Computed values

At the OFR2 level, tetragonal Mg$_{7}$ScRh$_{2}$Ag$_{6}$ intermetallic (space group I4mm) (remark: doubtful: it includes the strain energy of another functional's geometry) shows an energy of formation of -0.3 eV per atom.